According to HSEsol, Cs3Tl2InO6 (C2/m, #12) (remark: doubtful: it includes the strain energy of another functional's geometry) has a ΔH_mix relative to CsTlO2 (R-3m) and CsInO2 (R-3m) of 0.599 meV atom⁻¹.